| compound | space group | theory | remark | result |
|---|---|---|---|---|
| Ag3AsS4 (silver tetrathioarsenate) | Pmn21, no. 31 | the study of doping limits (r2SCAN, against HSE06's band edges) | - | n-type doping limit below the conduction band minimum 0.375 eV |
| CaCeGe2 | Cmcm | r2SCAN+rVV10 | the magnetic order is undecided | maximum magnetic moment on an individual atom 1.08 μ_B; magnetization 0.18 T; absolute spin polarisation at the Fermi level 19 %; E(lowest non-FM order) − E(FM) 1 meV per magnetic atom |